Simulation summary

harmonic transition-state theory on optB88-vdW//rev-vdW-DF2 predicts that SiH₄* → SiH₃* + H* on acac-precovered Ru(10-15) (1.8 acac/nm²) (1.69 nm² cell, acac: acetylacetonate) (remark: the same calculation in rev-vdW-DF2 missed its lab check on clean surfaces' barriers; an adsorbed state may be short-lived; it may split as it lands) has a log10 of the forward rate constant in s⁻¹ (200 °C) of 12.9, a log10 of the forward rate constant in s⁻¹ (300 °C) of 12.9 and a log10 of the forward rate constant in s⁻¹ (400 °C) of 12.9.
optB88-vdW//rev-vdW-DF2 predicts that the reaction SiH2Cl2* → SiHCl2* + H* on Si-terminated IrSi(011) (axes b < a < c) precovered with 19.1 Ir per nm² (1.57 nm² cell) (remark: the same calculation in rev-vdW-DF2 missed its lab check on clean surfaces' barriers; the saddle is mainly another motion than the bond's breaking) has an energy of the transition state relative to the gas-phase reactant of -0.67 eV.